Computed values

O$_{2}$(a) → 2 O(a) over Ru(0001) predosed with Cl to 5.9 atoms/nm² (slab area 1.02 × 10⁻¹⁴ cm² per cell) was studied in harmonic transition-state theory on optB88-vdW//rev-vdW-DF2 (remark: the same calculation in rev-vdW-DF2 missed its lab check on clean surfaces' barriers; any barrier to entering the layer is left out), where its log10 of the reaction probability per collision from the gas (300 °C, if the layer doesn't block it) equals 0.0.